Computed values

When Sr5Rh2Ag (space group I4/mcm, no. 140) is calculated with r²SCAN, the mean Bader charge on strontium atoms is 1.14 e, the mean Bader charge on rhodium atoms is -1.96 e and the mean Bader charge on silver atoms is -1.76 e.
We ran r²SCAN on Hf4C2Bi (space group R-3m, no. 166) and found that its mean Bader charge on hafnium atoms is 1.37 e, its mean Bader charge on carbon atoms is -2.29 e and its mean Bader charge on bismuth atoms is -0.89 e.
We ran r²SCAN on Ca2MnIr4P3 (space group P-4m2, no. 115) and found that its mean Bader charge on calcium atoms is 1.41 e, its mean Bader charge on manganese atoms is 0.77 e, its mean Bader charge on iridium atoms is -0.74 e and its mean Bader charge on phosphorus atoms is -0.21 e.
We ran r²SCAN+rVV10 on CdBrCl (space group R3m, no. 160) and found that its mean Bader charge on cadmium atoms is 1.15 e, its mean Bader charge on bromine atoms is -0.53 e and its mean Bader charge on chlorine atoms is -0.62 e.
When YAu2Ga2 (space group I4/mmm) is calculated with r²SCAN, the mean Bader charge on yttrium atoms is 1.79 e, the mean Bader charge on gold atoms is -0.99 e and the mean Bader charge on gallium atoms is 0.10 e.
We ran r²SCAN on Ni2CuZn (space group I4/mmm, no. 139) and found that its mean Bader charge on nickel atoms is -0.13 e, its mean Bader charge on copper atoms is -0.02 e and its mean Bader charge on zinc atoms is 0.28 e.
We ran r²SCAN on Ti4NiSi (space group P4/mcc) and found that its mean Bader charge on titanium atoms is 0.84 e, its mean Bader charge on nickel atoms is -1.64 e and its mean Bader charge on silicon atoms is -1.72 e.
We ran r²SCAN+rVV10 on FrPbSb (space group C2/m, no. 12) and found that its mean Bader charge on francium atoms is 0.71 e, its mean Bader charge on lead atoms is 0.11 e and its mean Bader charge on antimony atoms is -0.82 e.
When Na3Y3TcO8 (space group R-3m, no. 166) is calculated with r²SCAN, the mean Bader charge on sodium atoms is 0.87 e, the mean Bader charge on yttrium atoms is 2.17 e, the mean Bader charge on technetium atoms is 2.00 e and the mean Bader charge on oxygen atoms is -1.39 e.
We ran r²SCAN on Mg2Rh3Sn (space group Cmmm) and found that its mean Bader charge on magnesium atoms is 1.60 e, its mean Bader charge on rhodium atoms is -1.27 e and its mean Bader charge on tin atoms is 0.62 e.
We ran r²SCAN on Am2MoN4 (space group Fddd, no. 70) and found that its mean Bader charge on americium atoms is 1.85 e, its mean Bader charge on molybdenum atoms is 2.14 e and its mean Bader charge on nitrogen atoms is -1.46 e.
When Zr3Ni3Sb4 (space group I-43d, no. 220) is calculated with r²SCAN, the mean Bader charge on zirconium atoms is 1.60 e, the mean Bader charge on nickel atoms is -0.80 e and the mean Bader charge on antimony atoms is -0.60 e.
We ran r²SCAN on NaMg2CoH8 (space group P-3m1) and found that its mean Bader charge on sodium atoms is 0.89 e, its mean Bader charge on magnesium atoms is 1.68 e, its mean Bader charge on cobalt atoms is 0.11 e and its mean Bader charge on hydrogen atoms is -0.55 e.
We ran r²SCAN on Hf3Zn4Ga2 (space group C2/m, no. 12) and found that its mean Bader charge on hafnium atoms is 1.33 e, its mean Bader charge on zinc atoms is -0.58 e and its mean Bader charge on gallium atoms is -0.84 e.
When HfMoO4 (space group C2/m, no. 12) is calculated with r²SCAN+U, the mean Bader charge on hafnium atoms is 2.75 e, the mean Bader charge on molybdenum atoms is 2.41 e and the mean Bader charge on oxygen atoms is -1.29 e.
When PuPdPt2 (space group P4/mmm, no. 123) is calculated with r²SCAN, the mean Bader charge on plutonium atoms is 1.56 e, the mean Bader charge on palladium atoms is -0.26 e and the mean Bader charge on platinum atoms is -0.65 e.
We ran r²SCAN on YIr2Ge4 (space group Pnma, no. 62) and found that its mean Bader charge on yttrium atoms is 1.71 e, its mean Bader charge on iridium atoms is -1.21 e and its mean Bader charge on germanium atoms is 0.18 e.
When tripod kagome Gd3Mg2Sb3O14 is calculated with r²SCAN, the mean Bader charge on gadolinium atoms is 2.21 e, the mean Bader charge on magnesium atoms is 1.77 e, the mean Bader charge on antimony atoms is 3.10 e and the mean Bader charge on oxygen atoms is -1.39 e.
We ran r²SCAN on ZnPt2AuO6 (space group Cmmm, no. 65) and found that its mean Bader charge on zinc atoms is 1.37 e, its mean Bader charge on platinum atoms is 1.50 e, its mean Bader charge on gold atoms is 1.11 e and its mean Bader charge on oxygen atoms is -0.91 e.
We ran r²SCAN on WRh5Pt2 (space group I4/mmm) and found that its mean Bader charge on tungsten atoms is 1.21 e, its mean Bader charge on rhodium atoms is -0.14 e and its mean Bader charge on platinum atoms is -0.25 e.
When Co2PdP (space group Cmcm, no. 63) is calculated with r²SCAN, the mean Bader charge on cobalt atoms is 0.25 e, the mean Bader charge on palladium atoms is -0.15 e and the mean Bader charge on phosphorus atoms is -0.36 e.
We ran r²SCAN on Mo2O3(PO4)2 (space group P21/m, no. 11) and found that its mean Bader charge on molybdenum atoms is 2.90 e, its mean Bader charge on phosphorus atoms is 3.90 e and its mean Bader charge on oxygen atoms is -1.24 e.
We ran r²SCAN on VMoP2 (space group Pmc21, no. 26) and found that its mean Bader charge on vanadium atoms is 1.18 e, its mean Bader charge on molybdenum atoms is 0.79 e and its mean Bader charge on phosphorus atoms is -0.98 e.
We ran r²SCAN+rVV10 on K3Cd2Cl7 (space group I4/mmm, no. 139) and found that its mean Bader charge on potassium atoms is 0.89 e, its mean Bader charge on cadmium atoms is 1.22 e and its mean Bader charge on chlorine atoms is -0.73 e.
When Li6NiBr8 (space group Fm-3m, no. 225) is calculated with r²SCAN+U, the mean Bader charge on lithium atoms is 0.91 e, the mean Bader charge on nickel atoms is 1.03 e and the mean Bader charge on bromine atoms is -0.81 e.
When CaAg4Al (space group Cmmm, no. 65) is calculated with r²SCAN, the mean Bader charge on calcium atoms is 1.45 e, the mean Bader charge on silver atoms is -0.62 e and the mean Bader charge on aluminum atoms is 1.03 e.
We ran r²SCAN on Ga4Al3 (space group P63/m) and found that its mean Bader charge on gallium atoms is -0.39 e and its mean Bader charge on aluminum atoms is 0.52 e.
When YCo2GeP (space group I4mm) is calculated with r²SCAN, the mean Bader charge on yttrium atoms is 1.73 e, the mean Bader charge on cobalt atoms is -0.17 e, the mean Bader charge on germanium atoms is -0.46 e and the mean Bader charge on phosphorus atoms is -0.93 e.
When Ag3RuCl2F6 (space group C2/m, no. 12) is calculated with r²SCAN, the mean Bader charge on silver atoms is 0.74 e, the mean Bader charge on ruthenium atoms is 2.43 e, the mean Bader charge on chlorine atoms is -0.52 e and the mean Bader charge on fluorine atoms is -0.60 e.
We ran r²SCAN on Sc3TeS (space group P21/m, no. 11) and found that its mean Bader charge on scandium atoms is 1.14 e, its mean Bader charge on tellurium atoms is -1.62 e and its mean Bader charge on sulfur atoms is -1.81 e.
We ran r²SCAN on Ca2LaAl (space group P4mm) and found that its mean Bader charge on calcium atoms is 0.93 e, its mean Bader charge on lanthanum atoms is 0.05 e and its mean Bader charge on aluminum atoms is -1.90 e.
When PdPtB (space group Pmn21) is calculated with r²SCAN, the mean Bader charge on palladium atoms is 0.00 e, the mean Bader charge on platinum atoms is -0.34 e and the mean Bader charge on boron atoms is 0.35 e.